Computed values

orthorhombic La2Co3 in Fdd2, No. 43 by r2SCAN with spin–orbit coupling => total spin magnetisation (μ₀M_spin) 0.35 T
orthorhombic BaCrN3 in Cmcm, No. 63 by r2SCAN with spin–orbit coupling => total spin magnetisation (μ₀M_spin) 0.15 T
paramontroseite vanadium(IV) oxide in Pnma, No. 62 by r2SCAN with spin–orbit coupling => total spin magnetisation (μ₀M_spin) 0.36 T
orthorhombic Mg2FeCoGe2 in Ibam, No. 72 by r2SCAN with spin–orbit coupling => total spin magnetisation (μ₀M_spin) 0.12 T
tetragonal Co6Ge2C in P4/mmm, No. 123 by r2SCAN with spin–orbit coupling => total spin magnetisation (μ₀M_spin) 0.54 T
tetragonal ScFe4Al8 in I4/mmm, No. 139 by r2SCAN with spin–orbit coupling => total spin magnetisation (μ₀M_spin) 0.43 T
tetragonal Mn2VGa in P4/mmm, No. 123 by r2SCAN with spin–orbit coupling => total spin magnetisation (μ₀M_spin) 0.85 T [observed: Mn2VGa (L2_1, Fm-3m): saturation moment per atom 0.415 μB]
TiVFe4 in F-43m by r2SCAN with spin–orbit coupling => total spin magnetisation (μ₀M_spin) 0.85 T
VMnAlC in P-3m1 by r2SCAN with spin–orbit coupling => total spin magnetisation (μ₀M_spin) 0.60 T
orthorhombic Sc6Fe2Sn in Immm, No. 71 by r2SCAN with spin–orbit coupling => total spin magnetisation (μ₀M_spin) 0.09 T
Y3Co3Al in Cmcm by r2SCAN with spin–orbit coupling => total spin magnetisation (μ₀M_spin) 0.23 T
orthorhombic CrAlGe in F222, No. 22 by r2SCAN with spin–orbit coupling => total spin magnetisation (μ₀M_spin) 0.14 T [observed: CrAlGe (TiSi2 type, Fddd): saturation moment per atom 0.137 μB (5 K, spontaneous moment)]
tetragonal Ti4CrCo3 in P4/mmm, No. 123 by r2SCAN with spin–orbit coupling => total spin magnetisation (μ₀M_spin) 0.11 T
tetragonal Co4Zn3 in I4/mmm, No. 139 by r2SCAN with spin–orbit coupling => total spin magnetisation (μ₀M_spin) 0.93 T
Ni7As in Fm-3m by r2SCAN with spin–orbit coupling => total spin magnetisation (μ₀M_spin) 0.53 T
cubic MnNiRhGa in F-43m, No. 216 by r2SCAN with spin–orbit coupling => total spin magnetisation (μ₀M_spin) 1.11 T
cubic ScMoFe4 in F-43m, No. 216 by r2SCAN with spin–orbit coupling => total spin magnetisation (μ₀M_spin) 1.18 T
tetragonal Zr4CoRu3 in P4/mmm, No. 123 by r2SCAN with spin–orbit coupling => total spin magnetisation (μ₀M_spin) 0.11 T
cubic MnInCr4S8 in F-43m, No. 216 by r2SCAN with spin–orbit coupling => total spin magnetisation (μ₀M_spin) 0.34 T
cubic Co2TaIn in Fm-3m, No. 225 by r2SCAN with spin–orbit coupling => total spin magnetisation (μ₀M_spin) 0.41 T
tetragonal Sc4MgCo3 in P4/mmm, No. 123 by r2SCAN with spin–orbit coupling => total spin magnetisation (μ₀M_spin) 0.09 T
orthorhombic V11Fe in Immm, No. 71 by r2SCAN with spin–orbit coupling => total spin magnetisation (μ₀M_spin) 0.16 T
cubic Co21B6Sb2 in Fm-3m, No. 225 by r2SCAN with spin–orbit coupling => total spin magnetisation (μ₀M_spin) 1.00 T
Co25Al4 in I-43m by r2SCAN with spin–orbit coupling => total spin magnetisation (μ₀M_spin) 1.54 T